First-principles data

(031)-oriented Mg<sub>3</sub>Ag<sub>8</sub>Be surface (#38); learned potential, on a structure that it relaxed and DFT didn't; MLIP adsorption energy of Cl (MLIP-relaxed structure, no DFT relaxation): -1.84 eV; ML-potential ΔE<sub>ads</sub>(OH) on the ML-relaxed, not DFT-relaxed, structure: -1.78 eV; E<sub>ads</sub>(Cl) − E<sub>ads</sub>(OH) (ML potential energies and geometry, not DFT-relaxed): -0.06 eV
(102)-oriented Zn<sub>2</sub>Al surface (#129), slab: large; learned potential, on a structure that it relaxed and DFT didn't; MLIP adsorption energy of Cl (MLIP-relaxed structure, no DFT relaxation): -1.44 eV; ML-potential ΔE<sub>ads</sub>(OH) on the ML-relaxed, not DFT-relaxed, structure: -1.27 eV; E<sub>ads</sub>(Cl) − E<sub>ads</sub>(OH) (ML potential energies and geometry, not DFT-relaxed): -0.17 eV